DFT results

Sr₄TlSn₃ (space group Pmm2) by r2SCAN → N_4d(EF) of Sr in states/(eV·Sr atom) 0.25, N_6s(EF) of Tl in states/(eV·Tl atom) 0.014, N_6p(EF) of Tl in states/(eV·Tl atom) 0.38, N_5s(EF) of Sn in states/(eV·Sn atom) 0.015, N_5p(EF) of Sn in states/(eV·Sn atom) 0.17
LaRh₅Ge₂ (space group Immm) by r2SCAN → stiffness coefficient c11 216 GPa, stiffness coefficient c12 131 GPa, stiffness coefficient c13 124 GPa, stiffness coefficient c22 289 GPa, stiffness coefficient c23 151 GPa, stiffness coefficient c33 242 GPa
La₃Ag₄Si₄ (space group Immm) by r2SCAN → smallest silicon–silicon separation d_min 2.38 Å, Ag–Si nearest-neighbor distance 2.49 Å, La–Si nearest-neighbor distance 3.25 Å, La–Ag nearest-neighbor distance 3.26 Å
Nb₂W₃Mo (space group Imma) by r2SCAN → volume per atom 16.5 Å³ per atom
Na2CeTiS4 (space group P2/m) by r2SCAN → DOS-weighted average of E − EF over occupied S 3p states -3.46 eV
Cr₃Fe₄ (space group I4/mmm) by r2SCAN → ρ 7.37 g/cm3
BaNiCuGe (space group R3m) by r2SCAN → heat of formation -0.30 eV/atom
Ca₇Sn₃O₂ (space group Cmmm) by r2SCAN → reflectance at a wavelength of 450 nm 38 %, reflectance at a wavelength of 550 nm 38 %, reflectance at a wavelength of 633 nm 41 %, reflectance at a wavelength of 650 nm 41 %